First-principles data

Calculations on V4GaPb (No. 123) with HSE06 yield a density of states within about 0.2 eV of the Fermi energy of 0.379 states/eV per atom, a Hill-averaged shear modulus G_H of 87.61 GPa, an isotropic Young's modulus in the Voigt–Reuss–Hill (VRH) scheme of 222.8 GPa, a C11 of 261.5 GPa, a C12 of 139.3 GPa and a C13 of 104.5 GPa. With PBEsol, we obtain for BaPdBiO6 (No. 149) a density of states within about 0.2 eV of the Fermi energy of 0.960 states/eV per atom, a Hill-averaged shear modulus G_H of 29.07 GPa, an isotropic Young's modulus in the Voigt–Reuss–Hill (VRH) scheme of 78.17 GPa, a C11 of 154.3 GPa, a C12 of 95.18 GPa and a C13 of 53.76 GPa. Calculations on AgCu2Al (Ama2) with PBEsol yield a density of states within about 0.2 eV of the Fermi energy of 0.307 states/eV per atom. With r2SCAN, we obtain for NiRhAl2 (No. 156) a density of states within about 0.2 eV of the Fermi energy of 0.577 states/eV per atom, a Fermi velocity averaged over the Fermi surface of 4.176 10⁵ m/s, a polarization-averaged intraband plasma energy of 5.093 eV, an intraband plasma energy for polarisation parallel to the basal plane of 5.737 eV, a Drude plasma frequency for light polarized along c of 3.465 eV and a mean ρ_0 × λ over crystal directions of 9.720 10⁻¹⁶ Ω m². With r²SCAN+SOC, we obtain for B5P3BiSb (No. 160) a density of states within about 0.2 eV of the Fermi energy of 0.066 states/eV per atom. With r²SCAN+SOC, we obtain for W2TaMo3 (No. 35) a density of states within about 0.2 eV of the Fermi energy of 0.444 states/eV per atom. With optB88-vdW, we obtain for Ru3Al2Sn (P-3m1) (on the lattice of Fe3Al2Sn) a density of states within about 0.2 eV of the Fermi energy of 0.590 states/eV per atom. Calculations on Nb2CSi (No. 44) (lattice parameters set to W2CSi values) with HSE03 (remark: doubtful: the cells may differ in a second way, such as a distortion that only some of them made, so their differences needn't come from the stated change) yield a density of states within about 0.2 eV of the Fermi energy of 0.328 states/eV per atom and a Fermi velocity averaged over the Fermi surface of 3.932 10⁵ m/s. Calculations on WNi8 (I4/mmm) with HISS yield a density of states within about 0.2 eV of the Fermi energy of 0.461 states/eV per atom. With LDA, we obtain for Mn3HgTe4 (Pm) (remark: not the ground state) a density of states within about 0.2 eV of the Fermi energy of 0.429 states/eV per atom, a spin polarization near the Fermi level of -51.39 % and a maximum spin magnetic moment on a single atom of 4.225 Bohr magnetons. With optB88-vdW+SOC, we obtain for Ti4CrC4 (I4/m) a density of states within about 0.2 eV of the Fermi energy of 0.429 states/eV per atom, a maximum spin magnetic moment on a single atom of 2.028 Bohr magnetons and a maximum magnitude of the site-projected orbital moment of 0.018 Bohr magnetons. With HSE06, we obtain for TaNbCu3Al3 (No. 99) a density of states within about 0.2 eV of the Fermi energy of 0.366 states/eV per atom. With rev-vdW-DF2, we obtain for A15 Nb3Si (+1% equibiaxial strain in (001)) a density of states within about 0.2 eV of the Fermi energy of 1.363 states/eV per atom. With r2SCAN, we obtain for LuFeNO (P4/mmm) (remark: doubtful: the run may have ended in a false, metastable or unconverged electronic or spin state) a density of states within about 0.2 eV of the Fermi energy of 0.399 states/eV per atom, a Fermi velocity averaged over the Fermi surface of 1.846 10⁵ m/s and a spin polarization near the Fermi level of -99.66 %. With HSE06, we obtain for NbV5 (No. 164) a density of states within about 0.2 eV of the Fermi energy of 1.091 states/eV per atom. Calculations on Nb4N5 (No. 87) (+1.6% biaxial (001) strain at constant perpendicular cell length) with LDA yield a density of states within about 0.2 eV of the Fermi energy of 0.250 states/eV per atom.